{"compound": "Fe3PtPd2", "space_group": "Cmmm", "method": "EAM (force field)", "cell volume per atom [Å3/atom]": 13.1}
{"compound": "LiBaP", "space_group": "P-6m2", "method": "PBEsol", "formation energy per atom [eV/atom]": -0.92}
{"compound": "MgCu2Ga", "space_group": "P4/mmm", "system": "+1.2% shear deformation between [100] and [001]", "method": "PBEsol", "remark": "without LO-TO splitting", "highest phonon wavenumber at q = 0 (without LO–TO splitting) [cm^-1]": 304}
{"compound": "In2Al3AsSb4", "space_group": "R3m", "method": "r²SCAN+SOC", "formation energy per atom [eV/atom]": -0.26}